First-principles data

| Crystal | Space group | Case | Functional | Remark | Electron work function [eV] |
|---|---|---|---|---|---|
| Fe4Pt5Ni | P4/mmm | (101) surface, 10.6 Å film | r2SCAN meta-GGA | - | 4.55 |
| Nb3Ru | - | (010)-oriented slab, slab thickness ca. 9 Å, Miller indices {110} referred to the underlying cubic lattice | r2SCAN meta-GGA | - | 4.49 |
| Ca2AlF8 | C2/m, No. 12 | (100) surface, 4.4-Å-thick slab | HSE06 hybrid DFT | - | 7.58 |
| TaMnFeSn | F-43m, No. 216 | (110) surface, 12.9-Å-thick slab | DFT-LDA | doubtful | 4.78 |
| BaAgGa3 | I4mm, No. 107 | (100) surface, 4.5-Å-thick slab | DFT-LDA | - | 3.32 |
| PtSbTe | P213 | (001) surface, 9.8 Å film | HSE06 hybrid DFT | - | 4.66 |
| ZrNbSb | Pnma, No. 62 | (100) surface, 7.3-Å-thick slab | HSEsol | - | 2.81 |
| AgSn4Se5 | I4/m | (100) surface, 9.2 Å film | DFT-LDA | - | 4.79 |